HSE06 hybrid DFT run on WCuAl (P4/nmm) finished: calculated band-gap energy = 0.00 eV
optB88-vdW run on TaGa3 (Fmmm) finished: density of electronic states g(E) within roughly 0.4 eV on either side of the Fermi level = 0.260 states/eV per atom
SevenNet-l3i5 (machine-learned potential) run on Mg2Sc2Si2O (I4/mmm) finished: bulk modulus B0 = 70 GPa
PET-OMAD-S (machine-learned potential) run on Mo2CoB2 (Immm), +0.5% biaxial strain in the (001) plane (remark: without LO-TO splitting) finished: highest Γ-point phonon frequency = 609 1/cm
optB88-vdW run on LaNiGa (P4/nmm) finished: density of electronic states g(E) within roughly 0.2 eV on either side of the Fermi level = 0.729 states/eV per atom
EV93 run on ferroelectric LiTaO3 (R3c) finished: average high-frequency dielectric constant = 4.808, directionally averaged long-wavelength refractive index = 2.193, Δn (ne − no) = 0.010; vs observed: electronic permittivity = 4.53 (single crystal, along c, 300 K, infrared reflectivity fit), refractive index = 2.18 (at 633 nm, zero field), size of the birefringence = 0.002 (at 632.8 nm)
HSE06 hybrid DFT run on ordered Mg0.5Zn0.5Se (R3m), -3.6% biaxial strain in the (0001) plane finished: calculated minimum direct band gap = 2.802 eV
DFT (PBEsol) run on LaGaSe2 (Pmc21) finished: Debye temperature derived from elastic moduli = 284.6 K
PET-OMAD-S (machine-learned potential) run on CaAlSb (I4/mmm) finished: G_VRH = 18.50 GPa, E_Hill = 48.89 GPa, single-crystal elastic constant C11 = 78.41 GPa, single-crystal elastic constant C12 = 52.79 GPa, single-crystal elastic constant C13 = 14.95 GPa, single-crystal elastic constant C33 = 90.81 GPa
r2SCAN meta-GGA run on MgCu2VTe4 (I-42m) finished: magnetic moment = 0.13 μ_B/atom
r2SCAN meta-GGA run on Ag2CdO4 (I41/a) finished: ΔHf = -0.47 eV/atom
r2SCAN+rVV10 run on MnS2 (manganese disulfide) (Pa-3) finished: magnetic moment = 0.33 μ_B/atom
vdW-DF-cx run on MgAu2Sn (Fm-3m) finished: ΔHf = -0.33 eV/atom
LAK run on MgYPd2 (Fm-3m), on the lattice of MgYAu2 finished: density of electronic states g(E) within roughly 0.2 eV on either side of the Fermi level = 0.513 states/eV per atom, mean carrier speed at the Fermi energy = 7.245 10⁵ m/s
r2SCAN meta-GGA run on Ga4N2PAs (I-4) finished: lowest zone-center optical phonon frequency (negative if imaginary) = 121.5 1/cm, orientation-averaged phonon thermal conductivity at 300 K = 44.36 W m⁻¹ K⁻¹, 300 K lattice thermal conductivity (LTC) transverse to the c axis = 45.46 W m⁻¹ K⁻¹, c-axis lattice thermal conductivity at 300 K = 42.15 W m⁻¹ K⁻¹, average lattice thermal conductivity of the isotopically pure crystal at 300 K = 45.84 W m⁻¹ K⁻¹
BEEF-vdW run on Hf2Nb2Zn (I4/mmm) finished: volume = 19.1 Å³ per atom